{"formula": "Cd6GeMg11Se30Zn12", "sg": "P1, No. 1", "xc": "HSEsol", "computed energy gap including spin-orbit interaction [eV]": 1.32, "density [g/cc]": 4.63, "energy relative to competing phases [meV/atom]": 40}
{"formula": "Bi12O24PtRuY2", "sg": "R-3, No. 148", "xc": "hybrid DFT (HSE06)", "computed energy gap including spin-orbit interaction [eV]": 1.72}
{"formula": "Ag2Ga3AlO6(OH)2", "sg": "Pm", "xc": "hybrid DFT (HSE06)", "computed energy gap including spin-orbit interaction [eV]": 3.10}
{"formula": "Cd13Li2Sn2Te16", "sg": "P-42m, No. 111", "xc": "hybrid DFT (HSE06)", "computed energy gap including spin-orbit interaction [eV]": 0.77}
{"formula": "AgO40Sc15Se8", "sg": "P1, No. 1", "xc": "hybrid DFT (HSE06)", "computed energy gap including spin-orbit interaction [eV]": 2.11}
{"formula": "CaMg9Si10As20", "sg": "I-4", "xc": "hybrid DFT (HSE06)", "computed energy gap including spin-orbit interaction [eV]": 1.76}
{"formula": "AgB16Bi8O48Sc7", "sg": "P-1, No. 2", "xc": "r2SCANh", "computed energy gap including spin-orbit interaction [eV]": 1.73, "energy relative to competing phases [meV/atom]": 15}
{"formula": "Al3Hf9Li3Ni3Pd5PtSn6", "sg": "Cm, No. 8", "xc": "hybrid DFT (HSE06)", "computed energy gap including spin-orbit interaction [eV]": 0.61}
{"formula": "Ba2CaB2N4", "sg": "R-3m", "xc": "hybrid DFT (HSE06)", "computed energy gap including spin-orbit interaction [eV]": 3.26}
{"formula": "TlAg16Al15Se24S8", "sg": "P1", "xc": "r2SCANh", "computed energy gap including spin-orbit interaction [eV]": 2.13, "density [g/cc]": 4.87, "energy relative to competing phases [meV/atom]": 8}
{"formula": "H4In3O8Tl", "sg": "P-1, No. 2", "xc": "HSE06+D3", "computed energy gap including spin-orbit interaction [eV]": 2.77, "density [g/cc]": 7.10, "energy relative to competing phases [meV/atom]": 19}
{"formula": "As7Ga8Sb", "sg": "R3m, No. 160", "xc": "hybrid DFT (HSE06)", "computed energy gap including spin-orbit interaction [eV]": 0.18}